| Formula | System | Theory | Remark | BDE at 0 K [eV] |
|---|---|---|---|---|
| the gas-phase dissociation Pt(vtms)(CO)2 → Pt(vtms)(CO) + CO | vtms: vinyltrimethylsilane | PBE0-D3(BJ)//ωB97X-D3(BJ) | not checked against measurements | 1.50 |
| gas-phase dissociation BMe2(dmp) → BMe2 + dmp | dmp: 3-dimethylaminopropyl | B2GP-PLYP-D3(BJ)//ωB97X-D3(BJ) | not checked against measurements | 4.81 |
| gas-phase dissociation Te(NEtMe)2 → Te(NEtMe) + NEtMe | - | B2GP-PLYP-D3(BJ)//ωB97X-D3(BJ) | not checked against measurements | 1.72 |
| the gas-phase dissociation Co(CO)2(NO)(NCMe) → Co(CO)2(NCMe) + NO | NCMe: acetonitrile | B2GP-PLYP-D3(BJ)//ωB97X-D3(BJ) | not checked against measurements; spin-contaminated | 1.47 |
| gas-phase dissociation MgCl(NHtBu) → MgCl + NHtBu | - | CCSD(T)//ωB97X-D3(BJ) | not checked against measurements | 3.39 |
| the gas-phase dissociation Si(NCO)4 → Si(NCO)3 + NCO | - | CCSD(T)//ωB97X-D3(BJ) | not checked against measurements | 5.38 |
| gas-phase dissociation In(NH2)(NHtBu)2 → In(NH2)(NHtBu) + NHtBu | - | ωB97M-V//ωB97X-D3(BJ) | not checked against measurements | 2.86 |
| the gas-phase dissociation YH(NMe2)2 → Y(NMe2)2 + H | - | PBE0-D3(BJ)//ωB97X-D3(BJ) | not checked against measurements | 2.91 |
| gas-phase dissociation Ge(NH2)(dmamp) → Ge(dmamp) + NH2 | dmamp: 1-dimethylamino-2-methyl-2-propoxo | ωB97M-V//ωB97X-D3(BJ) | not checked against measurements | 3.52 |
| the gas-phase dissociation Cu(dmae)2 → Cu(dmae) + dmae | dmae: 2-dimethylaminoethoxo | B2GP-PLYP-D3(BJ)//ωB97X-D3(BJ) | not checked against measurements | 3.27 |
| gas-phase dissociation Zr(OMe)4(NCMe) → Zr(OMe)3(NCMe) + OCH3 | NCMe: acetonitrile | PBE0-D3(BJ)//ωB97X-D3(BJ) | not checked against measurements | 3.84 |
| reaction TaF4(NiPr2)(g) → TaF3(NiPr2)(g) + F(g) | - | B2GP-PLYP-D3(BJ)//ωB97X-D3(BJ) | not checked against measurements | 6.07 |
| the gas-phase dissociation Te(OH)(OtBu) → Te(OtBu) + OH | - | B2GP-PLYP-D3(BJ)//ωB97X-D3(BJ) | not checked against measurements | 2.82 |
| gas-phase dissociation Y(NH2)(OEt)2 → Y(OEt)2 + NH2 | - | PBE0-D3(BJ)//ωB97X-D3(BJ) | not checked against measurements | 3.85 |
| gas-phase dissociation Ga(OH)(Me-amd)2 → Ga(Me-amd)2 + OH | Me-amd: N,N'-dimethylacetamidinato | ωB97M-V//ωB97X-D3(BJ) | not checked against measurements | 4.60 |
| gas-phase dissociation Co(acac)(CO) → Co(acac) + CO | acac: acetylacetonato | r²SCAN-D4//ωB97X-D3(BJ) | not checked against measurements | 2.34 |
| NbCl5·py(g) → NbCl5(g) + py(g) | py: pyridine | PBE0-D3(BJ)//ωB97X-D3(BJ) | not checked against measurements | 1.11 |
| the gas-phase dissociation PtCl2(PMe3) → PtCl(PMe3) + Cl | - | B2GP-PLYP-D3(BJ)//ωB97X-D3(BJ) | not checked against measurements; includes a large, rough spin-orbit shift | 3.54 |
| the gas-phase dissociation S(OtBu)2 → S(OtBu) + OtBu | - | r²SCAN-D4//ωB97X-D3(BJ) | not checked against measurements | 2.58 |
| gas-phase dissociation NbCl5(NHMe2) → NbCl5 + HNMe2 | - | PBE0-D3(BJ)//ωB97X-D3(BJ) | not checked against measurements | 1.16 |
| gas-phase dissociation NbCl5(OMe2) → NbCl4(OMe2) + Cl | - | r²SCAN-D4//ωB97X-D3(BJ) | not checked against measurements | 3.09 |
| the gas-phase dissociation Co(vtms)(CO)(NO) → Co(vtms)(NO) + CO | vtms: vinyltrimethylsilane | ωB97M-V//ωB97X-D3(BJ) | not checked against measurements; far from the other functionals; spin-contaminated | 1.12 |
| gas-phase dissociation Mn(MeCp)(CO) → Mn(MeCp) + CO | - | CCSD(T)//ωB97X-D3(BJ) | not checked against measurements; spin-contaminated | 0.47 |
| the gas-phase dissociation ZrCl4(NH3) → ZrCl4 + NH3 | - | CCSD(T)//ωB97X-D3(BJ) | not checked against measurements | 0.95 |